Computed values

1. PtLaSbO6 (P312): vdW-DF-C09 (remark: doubtful) hole mass (harmonic mean over directions) 2.400 m_e